Simulation summary

crystal	space group	system	experiment	functional	calculated band gap [eV]
Ti5Ge2Si3	P2/m	external pressure of 3 GPa	-	LAK	0.00
8H-zinc monosulfide	-	+2.4% biaxial strain parallel to (11-20), zero out-of-plane strain	unstrained ZnS (8H, P63mc): band gap 3.83 eV	PBEsol	1.82
Sc3Hf2ZrRu3Ir3	Imm2	-2.25% biaxial strain parallel to (010), zero out-of-plane strain	-	HSE06	0.00
C5H4N2O3S2	P-1	-	-	HSE06+D3(BJ)	3.09
MgTl2CdF6	P4/mmm	at 6 GPa	-	HSE06	5.02
Co6Al5Si	Cmmm	-	-	HSEsol	0.00
BaZnO2 (barium zinc oxide)	P3121	-1% [0001] uniaxial strain	-	r2SCANh	3.73
AgSb2PSe2	I-4m2	lattice parameters set to AgIn2PSe2 values	-	sX-LDA	0.00
Nd2NiO4	I4/mmm	-	-	r²SCAN	0.00
BeHg4Se3S2	Imm2	at 2 GPa	-	SG4	0.00
Fe2Pd7	Fmmm	alternating spin-up and spin-down (010) planes	-	r²SCAN	0.00
BaCu4As2	R-3m	+1.6% biaxial strain in the (0001) plane	-	HSE06	0.00
BaScTi2O6	P4/mmm	lattice parameters set to BaLaTi2O6 values	-	rSCAN	0.00
C6H8O5	P2/c	external pressure of 1 GPa	-	RS-DDH	5.36
B2Al5P7	R3m	external pressure of 4 GPa	-	PBEsol	0.77
InAl6P7	R3m	+2% uniaxial strain along [11-20]	-	HSE06	1.63
CsRb2MnO4	I-4	-	-	mBJ	3.13
BaZrF6	Fm-3m	-1.5% biaxial strain in the (110) plane	-	HSE06	9.17
La2AgN2O	C2/m	-	-	BLYP	0.31
TaAg	P4/nmm	on the lattice of TaPd	-	HSE06	0.00
MgCd4S4Te	I-4m2	-	-	HSE06	1.54
TaAg8	I4/mmm	-	-	PBEsol	0.00
anti-K2NiF4-type Ca4As2O	-	+1.5% isotropic strain within the (100) plane	-	HSE06	1.96
Ba4PBiSe	I4mm	-	-	ωB97X	4.40
SnTiS3Te	P3m1	-	-	HSE06	0.00
CaFeNiSi2	I-4m2	-	-	PBEsol+DMFT	0.00
InB3N4	Amm2	+1.5% biaxial strain parallel to (010), zero out-of-plane strain	-	B1WC	1.92
Ba2Cu2Cd2Te5	P1	-	-	HSE06	1.71
Zr3Te2	I4/mmm	+1.5% isotropic strain within the (001) plane	-	MS-PBEl	0.00
RuCu	Pm-3m	-	-	HSE06	0.00
InCoI3	C2/m	-	-	r2SCAN+rVV10	1.07
HfPdP	P-62m	-	-	HSE06	0.00